{"formula": "a-SiO2 (4.1 OH/nm²)", "case": "tetraisopropoxohafnium adsorbed on a full inhibitor layer of bis(dimethylamino)dimethylsilane (bound by SiMe2(NMe2)2 + H* → SiC4H12N* + C2H7N; 2.1 per nm²), surface cell area 1.45 nm²", "xc": "transition-state theory on ωB97M-V//r²SCAN+rVV10", "remark": "not checked against measurements; one patch of a glass that a learned potential made; the slab has a lower form; with estimated vibrations", "Arrhenius E_des for intact molecular desorption at 250 °C [eV]": 1.19, "150 °C rate constant for desorption as the intact molecule, as log10(k/s⁻¹)": 7.7, "250 °C rate constant for desorption as the intact molecule, as log10(k/s⁻¹)": 10.5, "350 °C rate constant for desorption as the intact molecule, as log10(k/s⁻¹)": 12.3}